[r²SCAN+rVV10] K2Mg3SiAs4 (C222, #21): volume per atom = 25.5 Å3/atom